Computed values

| Crystal | System | Functional | Remark | IR intensity per cell with the field normal to the surface [km/mol] |
|---|---|---|---|---|
| amorphous SiO₂ with a surface OH density of 4.1 nm⁻² | band of the bend of CH bonded to two C and Hf (mixed with the C-C stretch of CH bonded to two C and Hf; antisymmetric deformation of CH3 bonded to N; the highest in wavenumber of 6 such; 3 modes per cell) at the reacting site before the step O-H* + (O)2Hf(C5H5)(NMe2)* → (O)3Hf(C5H5)* + HNMe2 (earlier: HfCp(NMe2)3 binds at O-H and loses NMe2 as HNMe2, then the grafted group loses NMe2 as HNMe2 to another O-H), 1.5 nm² surface cell | r2SCAN+rVV10 | not checked against measurements; one small patch, and a learned potential made the glass | 0.5 |